Simulation summary

[GGA-PBEsol] Ba3ScPb2O9 (P-3m1), Cd substituting for Pb, 1 in 4: ΔE_sub = 2.44 eV
[HSE] TiNiCu2 (P4/nmm), (0 0 1) face, 10.4-Å-thick slab: DOS within ~0.2 eV of E_F = 0.400 states/eV per atom
[HSE] Au7Zn (Fm-3m), Zn-site Li, 1 out of 4: ΔE_sub = -0.70 eV
[GGA-PBEsol] Ca2Ni6GeC (R-3m): DOS within ~0.4 eV of E_F = 0.507 states/eV per atom
[vdW-DF2] CoPd2 (C2/m): calculated E_g = 0.00 eV
[GGA-PBEsol] Ti4BTe2 (I4/m): DOS within ~0.4 eV of E_F = 0.858 states/eV per atom
[HSEsol] TiGa2 (I41/amd), (0 0 1) face, 6.0-Å-thick slab (remark: doubtful): DOS within ~0.2 eV of E_F = 0.377 states/eV per atom
[LDA] GaB4P4Sb (I-4), neutral interstitial H, pure-element reservoirs, 30-atom supercell (remark: doubtful: it includes the strain energy of another functional's geometry): formation energy E_f = 1.45 eV
[GGA-PBEsol] Hf7Ta (Im-3m): average volume per atom = 20.7 A^3/atom
[GGA-PBEsol] CaLa4Ag5 (P4/mmm): lowest ω_opt(Γ) (< 0 if imaginary) = 29.65 1/cm
[r²SCAN] NaHClBr (Cm), (0 1 0) face, 4.4-Å-thick slab: surface energy = 0.13 J m-2
[PBEsol+DMFT] Ca5VO6 (C2/m), S substituting for O (site 1 of 2), 1 in 24 (remark: not the ground state): max. long-lived d moment (PM state) = 2.940 μ_B, maximum equal-time d-shell moment = 3.009 μ_B